Calculations on GaCd2LiSe4 (I-42m) with MACE-MPA-0+D3(BJ) (machine-learned potential) yield a volume per atom of 25.8 A^3/atom.